- gas-phase oxygen transfer Ru(dmbd)(CO)2 + N2O → RuO(dmbd)(CO)2 + N2, dmbd: 2,3-dimethylbutadiene: PW6B95-D3(BJ)//ωB97X-D3(BJ) (remark: the same calculation in ωB97M-V missed its lab check on transition metals' reaction enthalpies) reaction enthalpy at 298 K -79.6 kJ/mol
- the gas-phase reaction CH3CH(CH3)NCH2 → CH3CHCH2 + CH2NH: PBE0-D3(BJ) (remark: not checked against measurements) reaction enthalpy at 298 K 103.3 kJ/mol, reaction entropy at 298 K and 1 bar 172 J/(mol K)
- gas-phase reaction SiI3OCH3 → SiI2OCH3 + I: RPBE//PBE0-D3(BJ) reaction enthalpy at 298 K 242.4 kJ/mol
- gas-phase reaction Co(tmeda)Cl2 → CoCl2 + tmeda, tmeda: tetramethylethylenediamine: r2SCAN+rVV10//PBE0-D3(BJ) (remark: not checked against measurements) reaction enthalpy at 298 K 214.7 kJ/mol